First-principles data

Cs2ClBr (R-3m), (10-10) surface, 4.4 Å film
functional: GGA-PBEsol
ionization energy: 5.18 eV

SiO<sub>2</sub> (010) surface (Pna2<sub>1</sub>), 7.0-Å-thick slab
functional: HSE06@PBE
ionization energy: 9.37 eV
measured: SiO2 (amorphous): ionisation energy = 9.4 eV

GeS, As substitutional on S in a sheet, 1/16 substitution
functional: HSE
ionization energy: 4.95 eV

GeSiN2O (Cc), (010) surface, 11.4 Å film
functional: HSE06@PBE
ionization energy: 7.53 eV

α-AlLiO<sub>2</sub> (11-20) surface, 7.1-Å-thick slab
functional: GGA-PBEsol
ionization energy: 5.72 eV

In<sub>4</sub>TeSe<sub>2</sub>S (Pm), ultrathin sheet, thickness of 2 layers
functional: LDA
remark: doubtful
ionization energy: 5.87 eV

Al<sub>5</sub>P<sub>2</sub>As<sub>3</sub> (100) surface (I-4m2), 4.0-Å-thick slab
functional: r²SCAN+rVV10
ionization energy: 5.95 eV

PbCa<sub>2</sub>F<sub>6</sub> (10-10) surface (P-3m1), 13.9-Å-thick slab
functional: PBE0@PBE
ionization energy: 8.22 eV

ZnLiP, (110) thin film, ~14 Å thick, outermost Li replaced by In
functional: r²SCAN
ionization energy: 4.11 eV

SrTe, (001) thin film, ~13 Å thick, outermost Sr replaced by Ba
functional: r²SCAN
ionization energy: 4.19 eV

GaAgSeTe (11-20) surface (P3m1), 3.8-Å-thick slab
functional: GGA-PBE
remark: doubtful: the cells may differ in a second way, such as a distortion that only some of them made, so their differences needn't come from the stated change
ionization energy: 5.74 eV

SnZnAsSb (11-20) surface (R3m), 10.6-Å-thick slab
functional: BLYP
ionization energy: 4.57 eV

Ga<sub>6</sub>Te<sub>3</sub>SeS<sub>2</sub>, ultrathin sheet
functional: r²SCAN
remark: doubtful
ionization energy: 5.60 eV

LiBGeO<sub>4</sub> (100) surface (I-4), 4.6-Å-thick slab
functional: RPBE
ionization energy: 6.75 eV

Ge<sub>2</sub>N<sub>2</sub>O (010) surface (Cmc2<sub>1</sub>), 5.8-Å-thick slab
functional: GGA-PBEsol
ionization energy: 6.45 eV

GeP, sheet
functional: GGA-PBE
ionization energy: 5.66 eV